Simulation summary

| crystal | functional | long-wavelength transverse optical (TO) phonon frequency [cm⁻¹] | experimental value |
|---|---|---|---|
| rock-salt ytterbium(II) sulfide | optB86b-vdW | 232 | zone-centre TO phonon 195 cm⁻¹ (300 K) |
| cubic ceric oxide | PBE0 | 266 | zone-centre TO phonon 275 cm⁻¹ (fluorite) |